Within r2SCAN+rVV10, cubic ScAl3 (100) on a tetragonal ZnP2 (001) substrate (remark: this method failed a lab check: work of separation) is found to have a work of separation of 1.21 J/m².

Within r2SCAN+rVV10, cubic V3Sn (100) on a cubic CoSi2 (110) substrate is found to have a work of separation of 3.71 J/m², a shortest distance across of 2.20 Å and a contact potential of -1.34 eV.

Within r2SCAN with HSE06 band edges, a HfRh/α-Ga2O3 (0001) Schottky contact (remark: this method failed its lab check) is found to have an electron barrier of 0.40 eV and a hole barrier of 4.22 eV.

Within r2SCAN+rVV10 with HSE06 band edges, a face-centered cubic Pd (111)/trigonal CaZn2P2 (0001) stack (remark: this method failed a lab check: a barrier's change between two metals on one substrate) is found to have an electron barrier of 0.81 eV and a hole barrier of 0.69 eV.